DFT results

r2SCAN with a full core hole run on amorphous InGaZnO4, O atom (neighbours In at 2.05 Å (which has 6 O), In at 2.12 Å (5 O), In at 2.13 Å (6 O)), defect-free, quenched sample 6, 1 eV broadening, energy scale calibrated to ZnO's measured peak (remark: such values missed their lab check; a learned potential made the glass) finished: onset of the O K-edge absorption (where the cross-section reaches 0.25 Mb) = 531.32 eV, centroid of the O K-edge absorption (over 528 to 548 eV) = 538.33 eV, peak energy of the O K-edge absorption (1st of 4 peaks) = 532.7 eV, peak energy of the O K-edge absorption (2nd of 4 peaks) = 534.8 eV, peak energy of the O K-edge absorption (3rd of 4 peaks) = 537.8 eV, peak energy of the O K-edge absorption (4th of 4 peaks) = 546.8 eV